Calculated properties

Co2N [Pnnm] by HSE06 (remark: doubtful: it includes the strain energy of another functional's geometry) => ΔEf 0.58 eV atom⁻¹
Hf3S3Se2Te [P3m1], neutral v_Hf center (next to 3 S), 36-atom supercell by LDA => density of states within about 0.4 eV of the Fermi energy 0.158 states/eV per atom
Nb4W3Mo2 [P-3m1], (10-10) surface plane, 11.7 Å slab by r²SCAN => E_surf 3.22 J/m²
Cs2NiBr5 [I4mm] by PBEsol (remark: without LO-TO splitting) => maximum zone-center phonon frequency (no LO-TO splitting) 282 1/cm
caesium hexachloroplumbate(IV) [P-3m1], (10-10) surface plane, 6.3 Å slab by HSE06 => conduction band minimum below the vacuum level 4.30 eV
ZrGeO4 [C2/c] by GW (G0W0 from r2SCAN) => calculated widest band gap in the vicinity of the Fermi level 5.969 eV, calculated gap between the highest occupied and lowest unoccupied levels 5.969 eV
Ru3CuAl8 [Immm] by r²SCAN => ΔEf -0.57 eV atom⁻¹
K2HfTaO6 [Fm-3m], La_K center, on 1 of 8 sublattice sites by r2SCAN+D3(BJ)-ATM => substitution energy E_sub -8.71 eV
Sc2PBi [R3m], neutral Bi interstitial, 28-atom cell by HSE06 => density of states within about 0.4 eV of the Fermi energy 0.384 states/eV per atom
Ir7Zn [Fm-3m], neutral v_Ir center (next to 12 Ir), 32-atom supercell by HSE06 => density of states within about 0.4 eV of the Fermi energy 0.628 states/eV per atom
Bi2Si2O7 [C2/m], (110) surface plane, 11.1 Å slab by HSE06 => calculated minimum direct band gap 4.058 eV
FeB2 [P63/mmc], (10-10) surface, 9.6 Å film by AM05 => density of states within about 0.2 eV of the Fermi energy 0.406 states/eV per atom, spin polarization near EF -5.25 %, maximum local spin moment 0.858 μB
Cd3Zn3Te3SSe2 [Cm] by PET-OMat-S (machine-learned potential) => volume per atom 28.9 Å³/atom
Ag3Br4Cl [Cm] by TM => density of states within about 0.4 eV of the Fermi energy 0.432 states/eV per atom
InGa3Al2Sb6 [C2], neutral Ga-on-Al antisite (site 2 of 2), 36-atom cell, from the pure elements by HSE06 (remark: doubtful: it includes the strain energy of another functional's geometry) => formation enthalpy 0.07 eV
CrCo4 [I4/m], (110) surface plane, 11.6 Å slab by r²SCAN (remark: doubtful) => E_surf 2.91 J/m²